{"formula": "WCl5 on clean NiAl(110)", "case": "undissociated, 1.08 molecules/nm²", "xc": "rev-vdW-DF2", "d_min(W_ads-Ni_surf) [Å]": 2.41}